Calculated properties

r2SCAN run on monoclinic Al5N6Sc (space group C2/m), S_N center (site 2 of 2), sublattice concentration 1/18 finished: ΔE_sub = 5.36 eV
r2SCAN run on orthorhombic N5Ti4V (space group Immm) finished: lattice constant a = 2.980 Å, cell length b = 4.216 Å, lattice parameter c = 14.89 Å, theoretical density = 5.548 g/cc, average nearest-neighbor distance ⟨d_NN⟩ = 2.097 Å, minimum distance between any two atoms = 2.082 Å
LAK run on rhombohedral BiGeSbTe4 (space group R3m) (remark: doubtful: it includes the strain energy of another functional's geometry) finished: formation enthalpy = -0.02 eV atom⁻¹
PBE run on tetragonal CdCl4Rb2 (space group I4/mmm) finished: electron effective mass m* = 0.50 m₀
PBE run on orthorhombic As4Ga2In3Sb (space group Imm2), (100) facet, d_slab = 6.4 Å finished: surface energy γ = 0.50 J/m^2
PBE run on SnPb2SiGe4 (space group Amm2) finished: theoretical density = 6.011 g/cc, average nearest-neighbor distance ⟨d_NN⟩ = 2.593 Å, lattice constant a = 4.340 Å, cell length b = 8.693 Å, lattice parameter c = 12.47 Å, average distance from Si to its 4 nearest neighbors = 2.523 Å
PBEsol run on trigonal Ga3In2N6Y (space group P31m) finished: formation enthalpy = -0.48 eV atom⁻¹
MACE-MPA-0 (machine-learned potential) run on tetragonal CuOsZr2 (space group P4/mmm) finished: lowest optical-branch frequency at the BZ center (negative for an imaginary mode) = 91.96 1/cm
rev-vdW-DF2 run on monoclinic Bi4GeSnTe8 (space group C2/m) finished: lattice constant a = 27.85 Å, cell length b = 4.403 Å, lattice parameter c = 7.644 Å, theoretical density = 7.290 g/cc, average nearest-neighbor distance ⟨d_NN⟩ = 3.070 Å, ∠(a, c) of the conventional cell = 95.39 degrees
PBE run on AuSb2GaTe5 (space group P3m1), neutral Ga vacancy, 36-atom cell, from the pure elements (remark: doubtful: it includes the strain energy of another functional's geometry) finished: formation energy E_f = 1.01 eV
PBEsol run on Co6Pd (space group C2/m), (100) surface, 11.7 Å film finished: net magnetic moment μ = 1.51 μB per atom
PBEsol run on hexagonal MoN (space group P63/mmc) finished: average DOS within approximately ±0.4 eV of the Fermi level = 0.425 states/eV per atom
MACE-MPA-0 (machine-learned potential) run on hexagonal Cr2P3W (space group P-6m2), (11-20) facet, d_slab = 4.7 Å finished: surface energy γ = 2.07 J/m^2
HSE06@PBE run on orthorhombic In2Te5 (space group Cmc21), two-dimensional crystal, layer number N = 1 finished: theoretical smallest direct gap = 1.861 eV
PBE run on LiGeSiN3 (space group Cm) finished: bulk modulus B = 139 GPa
PBEsol run on Sc2InAl3N6 (space group P31m) finished: lowest optical-branch frequency at the BZ center (negative for an imaginary mode) = 155.9 1/cm, orientationally averaged electronic relative permittivity ε_r,∞ = 5.850
PBE run on hexagonal ReB2 (space group P63/mmc), (10-10) surface, 5.0 Å film finished: surface energy γ = 3.05 J/m^2
PBE run on orthorhombic Ba2I2O (space group Ibam), Te_I center, dopant: Te, 25% (remark: doubtful) finished: largest atomic spin magnetic moment = 0.365 Bohr magnetons
PBE+D3(BJ) run on Cu2SeTe (space group Pmm2), sheet, 3 layers finished: cleaving energy = 0.62 J/m^2
PBE+D3(BJ) run on trigonal ordered WSe1.5Te0.5 (space group P3m1) finished: lattice constant a = 3.333 Å, lattice parameter c = 13.03 Å
PBE run on monoclinic CdHgS4Zn2 (space group Cm), (010) facet, d_slab = 3.9 Å (remark: doubtful: it includes the strain energy of another functional's geometry) finished: surface energy γ = 0.30 J/m^2
PBEsol run on SnSSe, As substituting for Se in a sheet, 14.3% As (remark: doubtful) finished: M_tot per cell = 0.377 Bohr magnetons, largest atomic spin magnetic moment = 0.044 Bohr magnetons
r2SCAN run on L12-ordered NiPt3, Mn_Ni center, sublattice concentration 1/8 finished: lattice constant a = 3.858 Å, avg. dopant–NN distance (12 neighbors) = 2.735 Å, ΔV/V (per-atom volumes) = 0.536 %
EAM (force field) run on orthorhombic CoMoTi (space group Ima2), (010) facet, d_slab = 8.8 Å finished: surface energy γ = 2.07 J/m^2
PBE run on TaNbWC3 (space group I4mm), (110) surface, 8.8 Å film (remark: doubtful: it includes the strain energy of another functional's geometry) finished: surface energy γ = 1.30 J/m^2
PBE run on monoclinic MnTe5Zn4 (space group Cm), Mn_Te[0] center (site 3 of 5), 30 atoms per supercell finished: mean outward relaxation of the nearest neighbours around the defect = -0.129 Å, largest atomic shift in the host crystal = 2.128 Å
PBE+D3(BJ) run on trigonal ordered InSe0.75S0.25 (space group P3m1), Va_S[0] center, 32 atoms per supercell finished: mean outward relaxation of the nearest neighbours around the defect = -0.239 Å, largest atomic shift in the host crystal = 0.239 Å
PBE run on PdNi3Si4 (space group P21/m), (010) surface, 6.8 Å film finished: average nearest-neighbor distance ⟨d_NN⟩ = 2.267 Å, vertical distance between the film's topmost and bottommost nuclei = 5.181 Å, minimum distance between any two atoms = 2.203 Å
r2SCAN run on Y2Sc2InN5 (space group C2/m), (100) surface, 19.1 Å film finished: theoretical band gap = 0.00 eV
PBEsol run on Zn6S5Se (space group P3m1), neutral Zn vacancy (site 1 of 6), 36-atom cell, from the pure elements finished: formation energy E_f = 4.07 eV
PBE run on trigonal C6Si5Sn (space group P31m), Va_Si[0] center (site 1 of 2), 36 atoms per supercell (remark: doubtful: the moment doesn't fit the electron count, so bands are partly filled on this k-mesh) finished: M_tot per cell = 1.778 Bohr magnetons, largest atomic spin magnetic moment = 0.346 Bohr magnetons
PBE+D3(BJ) run on rhombohedral HfI2N2Zr (space group R3m) finished: lowest optical-branch frequency at the BZ center (negative for an imaginary mode) = 64.06 1/cm